triclinic AuMgF5 (No. 2), neutral antisite Au on the Mg sublattice (AuMg), 28-atom simulation cell, with respect to the elemental phases by DFT-PBEsol -> energy of formation 8.66 eV